Computed values

We ran HSE06 on Al_Si in low quartz (silica) (charge +1, spin 1, about C2 symmetry, nucleus: O with 2 Si at 1.59 to 1.64 Å, 2.55 Å from the atom with the most spin, mean of 2 alike) (remark: HSE06, which gave the structure, may spread the hole too far) and found that its isotropic ¹⁷O hyperfine coupling a is -1.49 MHz, its axial ¹⁷O hyperfine coupling b (A∥ = a + 2b) is -5.90 MHz, its quadrupole coupling eQVzz/h of ¹⁷O is -4.98 MHz, its field-gradient asymmetry η is 0.42, its net spin on the atom (in its Voronoi cell) is 0.064 electrons and its net s spin on the atom (in its PAW sphere) is 0.001 electrons.
When Hᵢ in monoclinic hafnium oxide (charge 0, spin 1/2, about C1 symmetry, nucleus: O with 3 Hf at 2.04 to 2.14 Å and 1 H at 2.20 Å, 2.2 Å from the atom with the most spin) is calculated with HSE06 (remark: this charge is never the stable one), the isotropic ¹⁷O hyperfine coupling a is -19.6 MHz, the axial ¹⁷O hyperfine coupling b (A∥ = a + 2b) is -10.9 MHz, the net spin on the atom (in its Voronoi cell) is 0.062 electrons, the net s spin on the atom (in its PAW sphere) is 0.003 electrons and the net p spin on the atom (in its PAW sphere) is 0.052 electrons.
We ran HSE06 on Fe_Zr in monoclinic zirconia (charge +1, spin 5/2, about C1 symmetry, nucleus: O with 1 Fe at 1.96 Å and 3 Zr at 2.19 to 2.56 Å, 1.96 Å from the atom with the most spin) and found that its isotropic ¹⁷O hyperfine coupling a is -4.17 MHz, its axial ¹⁷O hyperfine coupling b (A∥ = a + 2b) is 1.73 MHz, its quadrupole coupling eQVzz/h of ¹⁷O is -4.32 MHz, its field-gradient asymmetry η is 0.14, its net spin on the atom (in its Voronoi cell) is 0.027 electrons and its net s spin on the atom (in its PAW sphere) is 0.002 electrons.
When the (V_O + Si_Al) complex in α-alumina (space group R-3c) (charge -2, spin 1/2, about C1 symmetry, nucleus: O with 4 Al at 1.87 to 1.94 Å, 3.36 Å from the atom with the most spin) is calculated with HSE06, the isotropic ¹⁷O hyperfine coupling a is -17.2 MHz, the axial ¹⁷O hyperfine coupling b (A∥ = a + 2b) is -2.12 MHz, the net spin on the atom (in its Voronoi cell) is 0.019 electrons, the net s spin on the atom (in its PAW sphere) is 0.002 electrons and the net p spin on the atom (in its PAW sphere) is 0.009 electrons.